According to r2SCAN, tetragonal PtVZr₂N (#123) (remark: metallic, and in good metals electrons carry most of the heat) has a Pugh's ratio B/G of 1.86, a longitudinal sound velocity of 5.92 km s⁻¹, a shear wave velocity of 3.31 km s⁻¹, a mean acoustic wave velocity of 3.69 km s⁻¹, a Debye temperature of 439 K and a minimum lattice thermal conductivity κ_min of 1.1 W/mK.
According to r2SCAN, monoclinic Ag₅Se₂F₂ (#12) (remark: metallic, and in good metals electrons carry most of the heat) has a Pugh's ratio B/G of 5.03, a longitudinal sound velocity of 3.03 km s⁻¹, a shear wave velocity of 1.20 km s⁻¹, a mean acoustic wave velocity of 1.36 km s⁻¹, a Debye temperature of 151 K and a minimum lattice thermal conductivity κ_min of 0.42 W/mK.
According to r2SCAN+rVV10, monoclinic La₄N₂Te₃ (#12) has a Pugh's ratio B/G of 1.94, a longitudinal sound velocity of 3.61 km s⁻¹, a shear wave velocity of 1.99 km s⁻¹, a mean acoustic wave velocity of 2.22 km s⁻¹, a Debye temperature of 216 K and a minimum lattice thermal conductivity κ_min of 0.45 W/mK.
According to r2SCAN, hexagonal ZnKP (#194) has a Pugh's ratio B/G of 1.37, a longitudinal sound velocity of 5.15 km s⁻¹, a shear wave velocity of 3.13 km s⁻¹, a mean acoustic wave velocity of 3.46 km s⁻¹, a Debye temperature of 356 K and a minimum lattice thermal conductivity κ_min of 0.76 W/mK.
According to r2SCAN, ScPd7Ge2 (I4/mmm) (remark: metallic, and in good metals electrons carry most of the heat) has a Pugh's ratio B/G of 3.04, a longitudinal sound velocity of 4.85 km s⁻¹, a shear wave velocity of 2.32 km s⁻¹, a mean acoustic wave velocity of 2.61 km s⁻¹, a Debye temperature of 307 K and a minimum lattice thermal conductivity κ_min of 0.83 W/mK.
At the r2SCAN level, triclinic Ga₂FeSe₃S (#1) shows a Pugh's ratio B/G of 1.75, a longitudinal sound velocity of 4.03 km s⁻¹, a shear wave velocity of 2.30 km s⁻¹, a mean acoustic wave velocity of 2.55 km s⁻¹, a Debye temperature of 265 K and a minimum lattice thermal conductivity κ_min of 0.58 W/mK.
At the r2SCAN+U level, monoclinic Co₂Cu₄YCaSr₄O₁₄ (#12) (remark: metallic, and in good metals electrons carry most of the heat) shows a Pugh's ratio B/G of 2.02, a longitudinal sound velocity of 6.17 km s⁻¹, a shear wave velocity of 3.37 km s⁻¹, a mean acoustic wave velocity of 3.76 km s⁻¹, a Debye temperature of 479 K and a minimum lattice thermal conductivity κ_min of 1.3 W/mK.
At the r2SCAN+rVV10 level, tetragonal GaRhBa (#129) (remark: metallic, and in good metals electrons carry most of the heat) shows a Pugh's ratio B/G of 1.66, a longitudinal sound velocity of 2.94 km s⁻¹, a shear wave velocity of 1.70 km s⁻¹, a mean acoustic wave velocity of 1.89 km s⁻¹, a Debye temperature of 189 K and a minimum lattice thermal conductivity κ_min of 0.40 W/mK.
At the r2SCAN level, rhombohedral Cu₆PS₅Br (#161) shows a Pugh's ratio B/G of 2.41, a longitudinal sound velocity of 4.93 km s⁻¹, a shear wave velocity of 2.55 km s⁻¹, a mean acoustic wave velocity of 2.85 km s⁻¹, a Debye temperature of 328 K and a minimum lattice thermal conductivity κ_min of 0.83 W/mK.
According to r2SCAN, monoclinic AuNb₂Ta₈ (#12) (remark: metallic, and in good metals electrons carry most of the heat) has a Pugh's ratio B/G of 3.38, a longitudinal sound velocity of 4.24 km s⁻¹, a shear wave velocity of 1.95 km s⁻¹, a mean acoustic wave velocity of 2.20 km s⁻¹, a Debye temperature of 251 K and a minimum lattice thermal conductivity κ_min of 0.66 W/mK.
According to r2SCAN, TbOs2Si2 (I4/mmm) (remark: metallic, and in good metals electrons carry most of the heat) has a Pugh's ratio B/G of 1.91, a longitudinal sound velocity of 5.04 km s⁻¹, a shear wave velocity of 2.80 km s⁻¹, a mean acoustic wave velocity of 3.12 km s⁻¹, a Debye temperature of 363 K and a minimum lattice thermal conductivity κ_min of 0.91 W/mK.
According to r2SCAN, tetragonal Ir₃RhLa₂P₄ (#115) (remark: metallic, and in good metals electrons carry most of the heat) has a Pugh's ratio B/G of 2.26, a longitudinal sound velocity of 5.13 km s⁻¹, a shear wave velocity of 2.71 km s⁻¹, a mean acoustic wave velocity of 3.03 km s⁻¹, a Debye temperature of 350 K and a minimum lattice thermal conductivity κ_min of 0.89 W/mK.
At the r2SCAN level, tetragonal ZnPd₉Zr₂ (#123) (remark: metallic, and in good metals electrons carry most of the heat) shows a Pugh's ratio B/G of 2.56, a longitudinal sound velocity of 5.00 km s⁻¹, a shear wave velocity of 2.53 km s⁻¹, a mean acoustic wave velocity of 2.84 km s⁻¹, a Debye temperature of 339 K and a minimum lattice thermal conductivity κ_min of 0.90 W/mK.
At the r2SCAN level, Sr2LaTaO6 (P21/c) shows a Pugh's ratio B/G of 2.26, a longitudinal sound velocity of 5.72 km s⁻¹, a shear wave velocity of 3.02 km s⁻¹, a mean acoustic wave velocity of 3.37 km s⁻¹, a Debye temperature of 407 K and a minimum lattice thermal conductivity κ_min of 1.1 W/mK.
According to r2SCAN+U, orthorhombic MnTbO₃ has a Pugh's ratio B/G of 2.20, a longitudinal sound velocity of 6.06 km s⁻¹, a shear wave velocity of 3.22 km s⁻¹, a mean acoustic wave velocity of 3.60 km s⁻¹, a Debye temperature of 476 K and a minimum lattice thermal conductivity κ_min of 1.4 W/mK.
According to r2SCAN, Ba2OsO6 (Fm-3m) has a Pugh's ratio B/G of 2.43, a longitudinal sound velocity of 3.84 km s⁻¹, a shear wave velocity of 1.98 km s⁻¹, a mean acoustic wave velocity of 2.21 km s⁻¹, a Debye temperature of 265 K and a minimum lattice thermal conductivity κ_min of 0.70 W/mK.
At the r2SCAN level, monoclinic Cu₂Sc₂P₃ (#12) (remark: metallic, and in good metals electrons carry most of the heat) shows a Pugh's ratio B/G of 1.74, a longitudinal sound velocity of 6.49 km s⁻¹, a shear wave velocity of 3.70 km s⁻¹, a mean acoustic wave velocity of 4.12 km s⁻¹, a Debye temperature of 488 K and a minimum lattice thermal conductivity κ_min of 1.2 W/mK.
According to r2SCAN, ScNiZn (P-62m) (remark: metallic, and in good metals electrons carry most of the heat) has a Pugh's ratio B/G of 3.70, a longitudinal sound velocity of 5.01 km s⁻¹, a shear wave velocity of 2.23 km s⁻¹, a mean acoustic wave velocity of 2.52 km s⁻¹, a Debye temperature of 302 K and a minimum lattice thermal conductivity κ_min of 0.85 W/mK.
At the r2SCAN level, Nb5Au4Si4 (I4/m) (remark: metallic, and in good metals electrons carry most of the heat) shows a Pugh's ratio B/G of 2.73, a longitudinal sound velocity of 5.01 km s⁻¹, a shear wave velocity of 2.49 km s⁻¹, a mean acoustic wave velocity of 2.79 km s⁻¹, a Debye temperature of 327 K and a minimum lattice thermal conductivity κ_min of 0.86 W/mK.
According to r2SCAN+rVV10, monoclinic C₄H₁₂F₁₀N₂Th₂ (#14) has a Pugh's ratio B/G of 2.10, a longitudinal sound velocity of 4.48 km s⁻¹, a shear wave velocity of 2.42 km s⁻¹, a mean acoustic wave velocity of 2.70 km s⁻¹, a Debye temperature of 384 K and a minimum lattice thermal conductivity κ_min of 1.2 W/mK.
According to r2SCAN+rVV10, C24H16HgMn2N4S6Sb2 (P-1) has a Pugh's ratio B/G of 2.22, a longitudinal sound velocity of 3.12 km s⁻¹, a shear wave velocity of 1.65 km s⁻¹, a mean acoustic wave velocity of 1.85 km s⁻¹, a Debye temperature of 237 K and a minimum lattice thermal conductivity κ_min of 0.66 W/mK.
According to r2SCAN, rhombohedral Sc₄CuYS₈ (#160) has a Pugh's ratio B/G of 2.71, a longitudinal sound velocity of 5.91 km s⁻¹, a shear wave velocity of 2.94 km s⁻¹, a mean acoustic wave velocity of 3.30 km s⁻¹, a Debye temperature of 351 K and a minimum lattice thermal conductivity κ_min of 0.84 W/mK.
According to r2SCAN, SrMgNiH4 (P213) has a Pugh's ratio B/G of 1.59, a longitudinal sound velocity of 5.18 km s⁻¹, a shear wave velocity of 3.03 km s⁻¹, a mean acoustic wave velocity of 3.36 km s⁻¹, a Debye temperature of 442 K and a minimum lattice thermal conductivity κ_min of 1.2 W/mK.
At the r2SCAN level, monoclinic MnY₄S₇ (#8) shows a Pugh's ratio B/G of 2.08, a longitudinal sound velocity of 5.64 km s⁻¹, a shear wave velocity of 3.05 km s⁻¹, a mean acoustic wave velocity of 3.41 km s⁻¹, a Debye temperature of 362 K and a minimum lattice thermal conductivity κ_min of 0.83 W/mK.
According to r2SCAN, triclinic KSb₂PO₁₂S₂ (#2) has a Pugh's ratio B/G of 1.72, a longitudinal sound velocity of 3.83 km s⁻¹, a shear wave velocity of 2.19 km s⁻¹, a mean acoustic wave velocity of 2.43 km s⁻¹, a Debye temperature of 298 K and a minimum lattice thermal conductivity κ_min of 0.78 W/mK.
According to r2SCAN+rVV10, As2Se3 (R-3m) has a Pugh's ratio B/G of 1.54, a longitudinal sound velocity of 3.67 km s⁻¹, a shear wave velocity of 2.17 km s⁻¹, a mean acoustic wave velocity of 2.40 km s⁻¹, a Debye temperature of 251 K and a minimum lattice thermal conductivity κ_min of 0.55 W/mK. When As2Se3 (amorphous) is measured, the longitudinal speed of sound is 2.25 km/s, the transverse speed of sound is 1.29 km/s (290 K) and the Debye temperature is 350 K (calorimetric, glass, from Cp-T curves up to Tg, ±50 K, heat capacity curves).
According to r2SCAN, tetragonal In₁₁S₁₆ (#115) (remark: metallic, and in good metals electrons carry most of the heat) has a Pugh's ratio B/G of 2.88, a longitudinal sound velocity of 4.15 km s⁻¹, a shear wave velocity of 2.02 km s⁻¹, a mean acoustic wave velocity of 2.27 km s⁻¹, a Debye temperature of 234 K and a minimum lattice thermal conductivity κ_min of 0.55 W/mK.
At the r2SCAN level, tetragonal PtSrGe (#109) (remark: metallic, and in good metals electrons carry most of the heat) shows a Pugh's ratio B/G of 2.44, a longitudinal sound velocity of 3.92 km s⁻¹, a shear wave velocity of 2.02 km s⁻¹, a mean acoustic wave velocity of 2.26 km s⁻¹, a Debye temperature of 234 K and a minimum lattice thermal conductivity κ_min of 0.54 W/mK.
At the r2SCAN+U level, rhombohedral K₂Mn₃H₄P₄O₁₂ (#166) shows a Pugh's ratio B/G of 2.45, a longitudinal sound velocity of 5.97 km s⁻¹, a shear wave velocity of 3.07 km s⁻¹, a mean acoustic wave velocity of 3.44 km s⁻¹, a Debye temperature of 446 K and a minimum lattice thermal conductivity κ_min of 1.3 W/mK.
According to r2SCAN, orthorhombic PtNaRbP₂ (#63) has a Pugh's ratio B/G of 1.86, a longitudinal sound velocity of 3.26 km s⁻¹, a shear wave velocity of 1.82 km s⁻¹, a mean acoustic wave velocity of 2.03 km s⁻¹, a Debye temperature of 209 K and a minimum lattice thermal conductivity κ_min of 0.46 W/mK.
According to r2SCAN+rVV10, triclinic C₁₁H₁₈N₂O₂ (#2) has a Pugh's ratio B/G of 1.81, a longitudinal sound velocity of 3.96 km s⁻¹, a shear wave velocity of 2.23 km s⁻¹, a mean acoustic wave velocity of 2.48 km s⁻¹, a Debye temperature of 371 K and a minimum lattice thermal conductivity κ_min of 1.2 W/mK.
At the r2SCAN level, orthorhombic Sc₄YS₅ (#71) (remark: metallic, and in good metals electrons carry most of the heat) shows a Pugh's ratio B/G of 1.84, a longitudinal sound velocity of 6.82 km s⁻¹, a shear wave velocity of 3.83 km s⁻¹, a mean acoustic wave velocity of 4.26 km s⁻¹, a Debye temperature of 481 K and a minimum lattice thermal conductivity κ_min of 1.2 W/mK.